DFT results

BaNaO4P in P3m1
functional: HSE06
enthalpy of formation: -2.73 eV atom⁻¹